Within vdW-DF2, trisilylamine adsorbed on Mo(110), with half a layer of O in threefold hollows (2×1) (molecular adsorption, coverage 0.89 nm⁻²) (remark: at best metastable, as a reacted form is lower in r2SCAN+rVV10) is found to have a shortest adsorbate–surface H–Mo distance of 2.14 angstrom.